Calculated properties

According to PBEsol+SOC, VCu2Zn in P4/mmm has a N(E) within ~0.2 eV of E<sub>F</sub> of 0.711 states/eV per atom.
At the GGA-PBEsol level, Ag2InGaSe4 in I-42m shows an E<sub>f</sub> of -0.37 eV per atom.
At the optB86b-vdW level, Sc4SnSiO4 in Cmmm shows a N(E) within ~0.4 eV of E<sub>F</sub> of 0.195 states/eV per atom.
At the PET-OMat-S (machine-learned potential) level, CaNi<sub>3</sub>ZnAl in P2/m (uniaxially strained by -0.5% along [100]) shows a lowest optical phonon frequency at Γ (imaginary shown as negative) of 118.2 cm^-1.
According to GGA-PBEsol, Ag4HfTe3S in Cm has a m<sub>e</sub>* of 0.29 m_0.
At the HSE level, Cs<sub>2</sub>S in Fm-3m shows a cell length a of 8.170 angstrom, a density of 3.628 g/cm³ and a mean nearest-neighbor separation of 3.538 angstrom. As measured, Cs2S (Pnma) has a density of 4.15 g/cm³ (pycnometric).
At the HSE level, BaPdO<sub>3</sub> in R-3 shows an atomic volume of 15.3 Å³/atom.
At the SevenNet-l3i5 (machine-learned potential) level, TiTaB<sub>2</sub> in Amm2 shows a Voigt–Reuss–Hill shear modulus of 142.1 GPa, a VRH Young's modulus of 352.5 GPa, an isotropic Poisson ratio (VRH) of 0.240, a longitudinal sound speed in the polycrystalline material of 6.637 km s⁻¹, an isotropic aggregate V<sub>S</sub> of 3.880 km s⁻¹ and a Debye temperature from elastic constants of 575.8 K.
At the HSE level, NbTi2InB in P4/mmm (on the lattice of HfTi2InB) shows a N(E) within ~0.2 eV of E<sub>F</sub> of 0.555 states/eV per atom.
At the r2SCAN+D4 level, Cs<sub>2</sub>Au<sub>2</sub>Zn<sub>2</sub>Te<sub>3</sub>Se in Cm shows a hole effective mass (harmonic mean over directions) of 0.589 m_0 and an excess enthalpy over a mechanical mixture of Cmme CsAuZnSe<sub>2</sub> and Cmme CsAuZnTe<sub>2</sub> of 4.218 meV atom⁻¹.
At the GGA-PBEsol level, NaRuO3 in P21/m shows a lowest optical phonon frequency at Γ (imaginary shown as negative) of 80.39 cm^-1.
At the PET-OMAD-S (machine-learned potential) level, HgGa4P4S in R3m shows a single-crystal elastic constant C44 of 35.04 GPa, an isotropic Poisson ratio (VRH) of 0.276, a longitudinal sound speed in the polycrystalline material of 5.029 km s⁻¹, an isotropic aggregate V<sub>S</sub> of 2.797 km s⁻¹ and a Debye temperature from elastic constants of 336.6 K.
At the HSE level, V<sub>3</sub>CrSe<sub>8</sub> in P-3m1 shows a magnetic moment per atom of 0.46 μB per atom.
At the r2SCAN+rVV10 level, VPd in P2/m shows an atomic volume of 13.7 Å³/atom.
According to PBEsol+D3, Cu<sub>2</sub>HgSiSe<sub>2</sub>S<sub>2</sub> in Fmm2 has an E<sub>f</sub> of -0.35 eV per atom.
According to MS-B86bl, Sc<sub>4</sub>MoWN<sub>8</sub> in F222 has an E<sub>f</sub> of -0.98 eV per atom.
At the r2SCAN+D3(BJ) level, NOF in P2<sub>1</sub>2<sub>1</sub>2<sub>1</sub> (remark: doubtful: it relaxed to a cell whose proportions differ from the given one's by over 8%) shows a lowest optical phonon frequency at Γ (imaginary shown as negative) of 46.15 cm^-1.
At the r²SCAN level, LaIr<sub>2</sub>B<sub>2</sub>N in I4/mmm (ε = +1.6% along [001], all other strain components zero) shows a mean nearest-neighbor separation of 1.948 angstrom, a shortest N–neighbor distance in the first coordination shell of 1.494 angstrom and a maximum distance from N to its first-shell neighbors of 1.494 angstrom.
According to GGA-PBEsol, Ag2CuAsTe4 in I-4 has a N(E) within ~0.2 eV of E<sub>F</sub> of 0.337 states/eV per atom.
At the PET-OMAD-S (machine-learned potential) level, TaRh2 in Cmmm (-1.6% biaxial strain in the (001) plane) shows an E(ε) − E(0) of 9.425 meV atom⁻¹ and a half-trace of the in-plane stress tensor (compression negative) of -6.719 GPa.
At the PET-OMAD-S (machine-learned potential) level, In5PAs3Sb in Imm2 shows an E<sub>f</sub> of -0.16 eV per atom.
According to r²SCAN, PbGe in C2/m (pressure: 2 GPa) has a cell length a of 14.51 angstrom, a b of 4.422 angstrom, a lattice parameter c of 7.682 angstrom, a density of 7.646 g/cm³, a mean nearest-neighbor separation of 2.575 angstrom and a mean Pb-site bond distance (CN = 4) of 2.805 angstrom.
At the GGA-PBEsol level, Pb<sub>4</sub>CdSTe<sub>4</sub> in R-3m (uniaxially strained by +1% along [1-100]) shows a lowest optical phonon frequency at Γ (imaginary shown as negative) of 31.65 cm^-1.
According to GGA-PBEsol, BePb<sub>2</sub>SSe<sub>2</sub> in P-3m1 has a N(E) within ~0.2 eV of E<sub>F</sub> of 0.079 states/eV per atom, a single-crystal elastic constant C11 of 59.50 GPa, a single-crystal elastic constant C12 of 65.73 GPa, a single-crystal elastic constant C13 of 55.97 GPa, a single-crystal elastic constant C33 of 116.4 GPa and a single-crystal elastic constant C44 of 32.60 GPa.
According to HISS, MgCdHg<sub>2</sub>S<sub>4</sub> in Cm has a theoretical lowest direct band-gap energy E<sub>dir</sub> of 1.870 eV.
According to r2SCAN+rVV10, NiCu3Al4 in P4/mmm has a N(E) within ~0.2 eV of E<sub>F</sub> of 0.214 states/eV per atom.
According to HSE, LaY<sub>4</sub>Ag in P4/mmm has a lowest optical phonon frequency at Γ (imaginary shown as negative) of 43.95 cm^-1.
According to GGA-PBEsol, Co<sub>4</sub>HfNbSi<sub>4</sub> in Cmmm (uniaxially strained by +2.4% along [100]) has a N(E) within ~0.2 eV of E<sub>F</sub> of 0.526 states/eV per atom, an E(ε) − E(0) of 7.245 meV atom⁻¹ and a uniaxial stress σ (positive in tension) of 7.244 GPa.
At the r2SCAN+D3(BJ) level, V<sub>2</sub>CAs<sub>2</sub> in C2/m shows a N(E) within ~0.4 eV of E<sub>F</sub> of 0.592 states/eV per atom.
At the GGA-PBEsol level, Zn<sub>3</sub>C in R-3m (remark: without LO-TO splitting) shows a maximum zone-center phonon frequency (no LO-TO splitting) of 451 cm^-1.
According to r²SCAN, LuSeO<sub>3</sub>F in P2<sub>1</sub>/m has an atomic volume of 16.0 Å³/atom.
According to LDA, Sr2AuO2Cl in R-3m has a theoretical bandgap energy of 2.56 eV.